At the harmonic transition-state theory on optB88-vdW//rev-vdW-DF2 level, CHCHC* dissociation into CHC* and CH* on Rh(211) (remark: the same calculation in rev-vdW-DF2 missed its lab check on barriers) shows a decadic logarithm of the forward rate coefficient in s⁻¹ at 200 °C of 0.0, a decadic logarithm of the forward rate coefficient in s⁻¹ at 300 °C of 2.3, a decadic logarithm of the forward rate coefficient in s⁻¹ at 400 °C of 3.9 and a log10 of the site-normalized backward rate constant in s⁻¹ at unit coverages, 300 °C of -0.9. At the harmonic transition-state theory on rev-vdW-DF2 level, bond scission in adsorbed C2H4 to give 2 CH2* on Ru(10-11) (remark: this method missed its lab check on barriers) shows a decadic logarithm of the forward rate coefficient in s⁻¹ at 200 °C of 5.3, a decadic logarithm of the forward rate coefficient in s⁻¹ at 300 °C of 6.7, a decadic logarithm of the forward rate coefficient in s⁻¹ at 400 °C of 7.8, a log10 of the site-normalized backward rate constant in s⁻¹ at unit coverages, 300 °C of 2.5 and a log10 of the reactive sticking coefficient at 300 °C of 0.0. At the harmonic transition-state theory on RPBE//rev-vdW-DF2 level, the surface reaction HF(ads) → F(ads) + H(ads) on Mo(321) shows a decadic logarithm of the forward rate coefficient in s⁻¹ at 200 °C of 12.2, a decadic logarithm of the forward rate coefficient in s⁻¹ at 300 °C of 12.3, a decadic logarithm of the forward rate coefficient in s⁻¹ at 400 °C of 12.4, a log10 of the site-normalized backward rate constant in s⁻¹ at unit coverages, 300 °C of -5.6 and a log10 of the reactive sticking coefficient at 300 °C of -0.3. According to harmonic transition-state theory on r²SCAN+rVV10//rev-vdW-DF2, the reaction OSiO* → SiO* + O* on Al/Ir-terminated IrAl(110) (remark: the same calculation in rev-vdW-DF2 missed its lab check on barriers) has a decadic logarithm of the forward rate coefficient in s⁻¹ at 200 °C of -0.1, a decadic logarithm of the forward rate coefficient in s⁻¹ at 300 °C of 2.2 and a decadic logarithm of the forward rate coefficient in s⁻¹ at 400 °C of 3.8. According to harmonic transition-state theory on rev-vdW-DF2, the reaction Ni(cyclo[C(CHCH3)CHCHCHCH])(EtCp)* → Ni(EtCp)* + cyclo[C(CHCH3)CHCHCHCH]* on Al/Ni-terminated NiAl(110) (remark: this method missed its lab check on barriers; no saddle, as the path falls straight to the products) has a decadic logarithm of the forward rate coefficient in s⁻¹ at 200 °C of 11.2, a decadic logarithm of the forward rate coefficient in s⁻¹ at 300 °C of 11.5, a decadic logarithm of the forward rate coefficient in s⁻¹ at 400 °C of 11.8 and a log10 of the site-normalized backward rate constant in s⁻¹ at unit coverages, 300 °C of 0.9. According to harmonic transition-state theory on RPBE//rev-vdW-DF2, SiH2Cl* ⟶ SiH2* + Cl* at the Si-terminated (011) facet of PtSi (lattice constants b < a < c) (remark: no saddle, as the path falls straight to the products) has a decadic logarithm of the forward rate coefficient in s⁻¹ at 200 °C of 5.1, a decadic logarithm of the forward rate coefficient in s⁻¹ at 300 °C of 6.3, a decadic logarithm of the forward rate coefficient in s⁻¹ at 400 °C of 7.1 and a log10 of the site-normalized backward rate constant in s⁻¹ at unit coverages, 300 °C of 5.5. At the harmonic transition-state theory on rev-vdW-DF2 level, COH* ⟶ CO* + H* at the Si-terminated (011) facet of IrSi (lattice constants b < a < c) (remark: this method missed its lab check on barriers) shows a decadic logarithm of the forward rate coefficient in s⁻¹ at 200 °C of 8.1, a decadic logarithm of the forward rate coefficient in s⁻¹ at 300 °C of 9.0, a decadic logarithm of the forward rate coefficient in s⁻¹ at 400 °C of 9.5 and a log10 of the site-normalized backward rate constant in s⁻¹ at unit coverages, 300 °C of -1.5. At the harmonic transition-state theory on r²SCAN+rVV10//rev-vdW-DF2 level, the reaction WCp2* + O* → W(cyclo[CCHCHCHCH])(Cp)* + OH* on W(110) (remark: the same calculation in rev-vdW-DF2 missed its lab check on barriers) shows a lg(kf/s⁻¹) at 200 °C, site-normalised, unit coverages of -6.6, a lg(kf/s⁻¹) at 300 °C, site-normalised, unit coverages of -3.3, a lg(kf/s⁻¹) at 400 °C, site-normalised, unit coverages of -0.9 and a log10 of the site-normalized backward rate constant in s⁻¹ at unit coverages, 300 °C of 2.0. At the harmonic transition-state theory on r²SCAN+rVV10//rev-vdW-DF2 level, the reaction Ti(NH3)I3* → Ti(NH3)I2* + I* on N/Ti-terminated TiN(100) (remark: the same calculation in rev-vdW-DF2 missed its lab check on barriers) shows a decadic logarithm of the forward rate coefficient in s⁻¹ at 200 °C of 6.5, a decadic logarithm of the forward rate coefficient in s⁻¹ at 300 °C of 7.7, a decadic logarithm of the forward rate coefficient in s⁻¹ at 400 °C of 8.5 and a log10 of the site-normalized backward rate constant in s⁻¹ at unit coverages, 300 °C of 12.1. According to harmonic transition-state theory on rev-vdW-DF2, the reaction CHCHCHCHC(C)O* → CCHCHCHC(C)O* + H* on Ir(211) (remark: this method missed its lab check on barriers) has a decadic logarithm of the forward rate coefficient in s⁻¹ at 200 °C of 5.6, a decadic logarithm of the forward rate coefficient in s⁻¹ at 300 °C of 6.8, a decadic logarithm of the forward rate coefficient in s⁻¹ at 400 °C of 7.7 and a log10 of the site-normalized backward rate constant in s⁻¹ at unit coverages, 300 °C of 5.0. At the harmonic transition-state theory on optB88-vdW//rev-vdW-DF2 level, the reaction Sc(acac)* + H* → Sc* + Hacac* on Sc/Si-terminated ScSi(010) (axes c < a < b) (Hacac: acetylacetone (enol), acac: acetylacetonate) (remark: the same calculation in rev-vdW-DF2 missed its lab check on barriers; the program warned about an electronic state; the saddle is only one stage's, and another may be higher; DFT didn't follow the whole path) shows a lg(kf/s⁻¹) at 200 °C, site-normalised, unit coverages of -23.4, a lg(kf/s⁻¹) at 300 °C, site-normalised, unit coverages of -17.1, a lg(kf/s⁻¹) at 400 °C, site-normalised, unit coverages of -12.6 and a log10 of the site-normalized backward rate constant in s⁻¹ at unit coverages, 300 °C of 10.2. At the harmonic transition-state theory on RPBE//rev-vdW-DF2 level, loss of one I atom from adsorbed SiClI2 to the surface, forming SiClI* and I*, on Si-terminated Mo3Si(110) shows a decadic logarithm of the forward rate coefficient in s⁻¹ at 200 °C of 10.4, a decadic logarithm of the forward rate coefficient in s⁻¹ at 300 °C of 10.8, a decadic logarithm of the forward rate coefficient in s⁻¹ at 400 °C of 11.1 and a log10 of the site-normalized backward rate constant in s⁻¹ at unit coverages, 300 °C of 10.8. According to harmonic transition-state theory on optB88-vdW//rev-vdW-DF2, splitting of chemisorbed HCHO into adsorbed HCO and a hydrogen adatom on Si-terminated WSi2(112) with the tetragonal structure (remark: the same calculation in rev-vdW-DF2 missed its lab check on barriers) has a decadic logarithm of the forward rate coefficient in s⁻¹ at 200 °C of 1.7, a decadic logarithm of the forward rate coefficient in s⁻¹ at 300 °C of 3.7, a decadic logarithm of the forward rate coefficient in s⁻¹ at 400 °C of 5.1, a log10 of the site-normalized backward rate constant in s⁻¹ at unit coverages, 300 °C of 4.5 and a log10 of the reactive sticking coefficient at 300 °C of 0.0. According to harmonic transition-state theory on r²SCAN+rVV10//rev-vdW-DF2, the reaction COOH* → CO2* + H* on Ni/Si-terminated NiSi(111) (remark: the same calculation in rev-vdW-DF2 missed its lab check on barriers) has a decadic logarithm of the forward rate coefficient in s⁻¹ at 200 °C of 6.4, a decadic logarithm of the forward rate coefficient in s⁻¹ at 300 °C of 7.6, a decadic logarithm of the forward rate coefficient in s⁻¹ at 400 °C of 8.4 and a log10 of the site-normalized backward rate constant in s⁻¹ at unit coverages, 300 °C of 1.1. At the harmonic transition-state theory on optB88-vdW//rev-vdW-DF2 level, the reaction Al(CH3CH(CH2)CH3)2Cl* → Al(CH3CH(CH2)CH3)2* + Cl* on Al-terminated RuAl(100) (remark: the same calculation in rev-vdW-DF2 missed its lab check on barriers) shows a decadic logarithm of the forward rate coefficient in s⁻¹ at 200 °C of 8.2, a decadic logarithm of the forward rate coefficient in s⁻¹ at 300 °C of 9.0, a decadic logarithm of the forward rate coefficient in s⁻¹ at 400 °C of 9.6, a log10 of the site-normalized backward rate constant in s⁻¹ at unit coverages, 300 °C of 12.0 and a log10 of the reactive sticking coefficient at 300 °C of 0.0. At the harmonic transition-state theory on optB88-vdW//rev-vdW-DF2 level, the formation of surface-bound Al(Me-amd) and CH3 species from adsorbed Al(Me-amd)(CH3) on the Al/Sc-terminated (111) facet of Al3Sc (Me-amd: N,N'-dimethylacetamidinate) (remark: the same calculation in rev-vdW-DF2 missed its lab check on barriers) shows a decadic logarithm of the forward rate coefficient in s⁻¹ at 200 °C of 1.1, a decadic logarithm of the forward rate coefficient in s⁻¹ at 300 °C of 3.2, a decadic logarithm of the forward rate coefficient in s⁻¹ at 400 °C of 4.6 and a log10 of the site-normalized backward rate constant in s⁻¹ at unit coverages, 300 °C of 8.3. According to harmonic transition-state theory on r²SCAN+rVV10//rev-vdW-DF2, the reaction P2* → 2 P* on Si-terminated C54-TiSi2(111) (remark: the same calculation in rev-vdW-DF2 missed its lab check on barriers) has a decadic logarithm of the forward rate coefficient in s⁻¹ at 200 °C of 8.5, a decadic logarithm of the forward rate coefficient in s⁻¹ at 300 °C of 9.2, a decadic logarithm of the forward rate coefficient in s⁻¹ at 400 °C of 9.7 and a log10 of the site-normalized backward rate constant in s⁻¹ at unit coverages, 300 °C of 7.2. According to harmonic transition-state theory on RPBE//rev-vdW-DF2, the elementary step cyclo[CH(SiI)CHCHCHCH]* ⟶ cyclo[CH(Si)CHCHCHCH]* + I* on the Ni-terminated (100) facet of δ-Ni2Si in the cell setting b < a < c has a decadic logarithm of the forward rate coefficient in s⁻¹ at 200 °C of 10.9, a decadic logarithm of the forward rate coefficient in s⁻¹ at 300 °C of 11.1, a decadic logarithm of the forward rate coefficient in s⁻¹ at 400 °C of 11.3 and a log10 of the site-normalized backward rate constant in s⁻¹ at unit coverages, 300 °C of 3.5. At the harmonic transition-state theory on RPBE//rev-vdW-DF2 level, the reaction Rh(C2H4)2(Cp)* → Rh(cyclo[CCHCHCHCH])(C2H4)2* + H* on Al/Rh-terminated RhAl(110) (remark: the reactant is unbound in this method, so this means little) shows a decadic logarithm of the forward rate coefficient in s⁻¹ at 200 °C of 5.4, a decadic logarithm of the forward rate coefficient in s⁻¹ at 300 °C of 6.7 and a decadic logarithm of the forward rate coefficient in s⁻¹ at 400 °C of 7.5. According to harmonic transition-state theory on r²SCAN+rVV10//rev-vdW-DF2, the surface reaction CH2CC_ads → CHCC_ads + H_ads on single-crystal Co(0001) (remark: the same calculation in rev-vdW-DF2 missed its lab check on barriers) has a decadic logarithm of the forward rate coefficient in s⁻¹ at 200 °C of 3.8, a decadic logarithm of the forward rate coefficient in s⁻¹ at 300 °C of 5.4, a decadic logarithm of the forward rate coefficient in s⁻¹ at 400 °C of 6.6 and a log10 of the site-normalized backward rate constant in s⁻¹ at unit coverages, 300 °C of 5.4. According to harmonic transition-state theory on optB88-vdW//rev-vdW-DF2, the reaction MoCp2* + H* → Mo(Cp)* + CpH* on Mo/Si-terminated tetragonal MoSi2(110) (remark: the same calculation in rev-vdW-DF2 missed its lab check on barriers; the saddle is only one stage's, and another may be higher; DFT didn't follow the whole path) has a lg(kf/s⁻¹) at 200 °C, site-normalised, unit coverages of -2.2, a lg(kf/s⁻¹) at 300 °C, site-normalised, unit coverages of 0.5, a lg(kf/s⁻¹) at 400 °C, site-normalised, unit coverages of 2.4 and a log10 of the site-normalized backward rate constant in s⁻¹ at unit coverages, 300 °C of -0.6. According to harmonic transition-state theory on optB88-vdW//rev-vdW-DF2, the bond scission of adsorbed CHOH that gives CH* and OH* on the Si-terminated (10-12) surface of NbSi2 (remark: the same calculation in rev-vdW-DF2 missed its lab check on barriers; the surface itself rearranges) has a decadic logarithm of the forward rate coefficient in s⁻¹ at 200 °C of 7.5, a decadic logarithm of the forward rate coefficient in s⁻¹ at 300 °C of 8.5 and a decadic logarithm of the forward rate coefficient in s⁻¹ at 400 °C of 9.3. According to harmonic transition-state theory on optB88-vdW//rev-vdW-DF2, the reaction Mo((CH3)3CN)2(HN(CH3)2)(NH2)* → Mo((CH3)3CN)2(NH2)* + HN(CH3)2* on Mo/N-terminated β-Mo2N(001) (remark: the same calculation in rev-vdW-DF2 missed its lab check on barriers; the program warned about an electronic state; the barrier may be too low, as DFT didn't follow the whole path) has a decadic logarithm of the forward rate coefficient in s⁻¹ at 200 °C of 9.4, a decadic logarithm of the forward rate coefficient in s⁻¹ at 300 °C of 9.9, a decadic logarithm of the forward rate coefficient in s⁻¹ at 400 °C of 10.3 and a log10 of the site-normalized backward rate constant in s⁻¹ at unit coverages, 300 °C of 4.3. At the harmonic transition-state theory on rev-vdW-DF2 level, the elementary step TiI4* + AlH3* → AlH3I* + TiI3* on the Al-terminated (110) surface of γ-TiAl (remark: this method missed its lab check on barriers; an adsorbed state has a lower form, perhaps behind a barrier; only an estimate, as no saddle converged; further bonds break past the saddle) shows a lg(kf/s⁻¹) at 200 °C, site-normalised, unit coverages of 11.1, a lg(kf/s⁻¹) at 300 °C, site-normalised, unit coverages of 11.1 and a lg(kf/s⁻¹) at 400 °C, site-normalised, unit coverages of 11.2.